Computed values

Formula, Case, Method, Remark, "Incorporation energy per Ga dopant from β-Ga2O3, with monoclinic ZrO2 as by-product [eV per Ga]", Dopant-induced shift in the vacuum-level step ΔE_vac (dopant side minus far side) [eV]
a free-standing (100) film of 6 cation layers cut from polar orthorhombic (Pca21) ZrO2, "polar axis c, 1×2 cell, bare, doped with 2 Ga for Zr and 1 O vacancy per 51 Å² cell, dopants in the outermost cation layer", r2SCAN+rVV10, not checked against measurements; the doped film is only metastable, -0.080, 0.38